First-principles data

Task: estimate the r²SCAN result for tetragonal Sr2ZrPbO6 (I4/m).
Answer: average electron effective mass 0.40 m₀

Task: estimate the GGA-PBEsol result for Ca2LiGa3Al4 (P-4m2).
Answer: B0 57 GPa